DFT results

clean Ge(111)-2×2 with adatoms, reaction SiF4(g) → SiF3* + F* (dissociative adsorption; SiF3 goes to the Ge rest atom and F to the Ge adatom) at an adatom and the nearest rest atom (bare Ge and bare Ge), 1.66 nm² cell
functional: RPBE//r²SCAN+rVV10
remark: not checked against measurements
adsorption energy before reaction (negative if bound): 0.13 eV
reaction energy (from the separated reactants to the product): 0.41 eV